First-principles data

SiO2 (amorphous, surface OH: 4.1 nm⁻²), band of the C-C stretch of CH3 bonded to C (mixed with the C-C stretch of CH2 bonded to C and Si; one mode per cell) at the reacting site after the step O-H* + Si(nPr)(OMe)3 → O-Si(nPr)(OMe)2* + MeOH, slab model with a cell area of 1.5 nm² by rev-vdW-DF2 (remark: one small patch, and a learned potential made the glass; the product may have lower forms) => avg. bond length (stretching bonds) 1.528 Å